With r²SCAN + T-matrix and Boltzmann transport, we obtain for a Sc_In center in zinc-blende InAs (neutral) (remark: this method missed its lab check; the host's gap nearly or wholly closes in this functional) a phonon thermal conductivity at room temperature and a defect density of 1 × 10¹⁷ cm⁻³ of 24.2 W m⁻¹ K⁻¹, a κ_ph (T = 300 K, n_def = 1 × 10¹⁸ cm⁻³) of 24.0 W m⁻¹ K⁻¹, a κ_lat(300 K) at a defect concentration of 1×10¹⁹ cm⁻³ of 22.4 W m⁻¹ K⁻¹, a κ_L at room temperature with 1 × 10²⁰ defects/cm³ of 15.3 W m⁻¹ K⁻¹ and a 300 K lattice thermal conductivity at a defect density of 1E21 cm-3 of 6.83 W m⁻¹ K⁻¹.

With LAK on r²SCAN geometries, we obtain for a Zn atom (with a share of the trapped electrons; neighbours O at 1.95, 1.98 and 1.98 Å; nearest metal Zn at 2.59 Å; 2.32 Å from the defect) at interstitial H (charge -1; as a hydroxyl; nearest metals Zn at 2.3 Å, Zn at 2.4 Å, Ga at 2.6 Å, Ga at 2.6 Å and Ga at 2.9 Å) in amorphous Ga-Zn mixed oxide with a molar Ga-to-Zn ratio of 1:2 (remark: such values missed their lab check; a learned potential made the glass; metals trap two of the electrons, and in HSE06 such forms are almost never as stable as charge +1) a C_Q (e²qQ/h) of ⁶⁷Zn of 18.1 MHz and an EFG asymmetry parameter η of 0.54.

Calculations on a Si DB with three Si nearest neighbours near the interface of Si(001)/SiO₂/Al₂O₃ (0.5 Å into the Si from interface 1, the upper (001) face of Si against SiO2) with hybrid DFT (HSE06) (remark: one site in one model; shallow levels aren't counted) yield a preferred charge state for a Fermi level at the Si valence-band edge of 0.00 e and a stable charge state at the Si CBM of -1 e.

With transition-state theory on rev-vdW-DF2//r²SCAN+rVV10 (no better than guessing on published processes), we obtain for the initial uptake of tetrakis(dimethylamido)hafnium after the inhibitor iodoethane (100 Pa; a full layer wherever it stays) on pristine W(110) compared to a-HfO₂ with a surface OH density of 6.7 per nm² (precursor at 10 Pa) (remark: this method missed its lab check on sticking probabilities; first steps on ideal surfaces, not a film's selectivity; one patch of a glass that a learned potential made; the limits are for a further step that takes 1 s or no time; this approach missed its lab check on selectivity; uptake on HfO2 may be too high; uptake on W(110) may be too high) a lower bound on the orders of magnitude by which uptake is faster on W(110) than on HfO₂ at 150 °C of -16.7, a lower bound on the orders of magnitude by which uptake is faster on W(110) than on HfO₂ at 250 °C of -15.5, a lower bound on the orders of magnitude by which uptake is faster on W(110) than on HfO₂ at 350 °C of -14.6, an upper limit of the log10 uptake-rate ratio W(110)/HfO₂ at 150 °C of -14.6, an upper limit of the log10 uptake-rate ratio W(110)/HfO₂ at 250 °C of -13.9 and an upper limit of the log10 uptake-rate ratio W(110)/HfO₂ at 350 °C of -13.2.

Calculations on Hf₀.₅Zr₀.₅O₂ with the monoclinic P21/c structure, Ga acceptors on 6.25% of the cation sublattice, O-site vacancies (1.56%) providing charge compensation (clamped to the polar phase's (001) plane at +1% biaxial strain, in its own lowest orientation, one quasi-random Hf15Zr15Ga2O63 cell) with DFT (PBEsol) (remark: not checked against measurements) yield a ΔE relative to the polar Pca2_1 film of -49.1 meV per formula unit.

With B2GP-PLYP-D3(BJ)//ωB97X-D3(BJ), we obtain for gaseous IrOBr4 (name: tetrabromooxoiridium) (remark: not checked against measurements; lacks the spin-orbit correction) a vertical ionization energy of 9.88 eV.

Calculations on a C atom (bonded to 3 H and Si; one of 2 alike) of intact adsorbed SiMe2(NMe2)2 on clean m-ZrO₂(-111) (coverage 0.75 per nm²) with PBEsol ΔSCF on r²SCAN+rVV10 geometries (remark: its lab check passed, but had no case like this) yield a C 1s binding energy (referenced to the vacuum level of the adsorbate-free surface, calibrated to one measured line) of 289.61 eV.

With r²SCAN-D4/SMD//B3LYP-D4, we obtain for Si–O cleavage by H₃PO₄ at SiF₂-O in the SiF₂O(SiH₂O)₂ ring (strained-SiO₂ cluster model, aqueous) (3 further explicit waters, etchant at 1 mol/L, associative path) (remark: this method missed its lab check) a Gibbs free energy of the reactant complex relative to the separated reactants at 25 °C of 23.8 kJ mol⁻¹, a G_rel of the 1st intermediate (adduct, T = 25 °C, referenced to separated reactants) of 31.1 kJ mol⁻¹, a ΔG‡(TS2, H transfer) measured from the separated reactants at 25 °C of 34.8 kJ mol⁻¹, a relative free energy at 25 °C of the adduct formed as the second intermediate, with the sum of the isolated reactants set to zero of 38.7 kJ mol⁻¹, a free energy of the third transition state (Si-O bond breaking) with respect to the isolated reactants at 25 °C of 42.3 kJ mol⁻¹ and a free energy of the product complex with respect to the isolated reactants at 25 °C of 3.1 kJ mol⁻¹.